Calculated properties

r2SCAN predicts that LiCa₂NSe (space group No. 123) (remark: doubtful) has a mean electronic dielectric constant ε∞ of 5.803 and a polarization-averaged long-wavelength refractive index of 2.409. PBEsol gives vacancy-ordered double perovskite Cs₂HfBr₆ a mean electronic dielectric constant ε∞ of 3.527, a polarization-averaged long-wavelength refractive index of 1.878 and a refractive index difference ne − no of 0.000. PBEsol predicts that Ag₂HgBr₂I₂ (space group No. 1) (remark: doubtful) has a mean electronic dielectric constant ε∞ of 5.502 and a polarization-averaged long-wavelength refractive index of 2.345. r2SCAN predicts that Mg2Hg2ZnS5 (space group Cm) has a mean electronic dielectric constant ε∞ of 5.606 and a polarization-averaged long-wavelength refractive index of 2.368.